First-principles data

With r2SCAN+D4+SOC, we obtain for the (11-20) surface of MgCd2S2Te (space group P3m1) (4.2 Å film) (remark: doubtful: it includes the strain energy of another functional's geometry) a γ$_{surf}$ of 0.38 J/m2.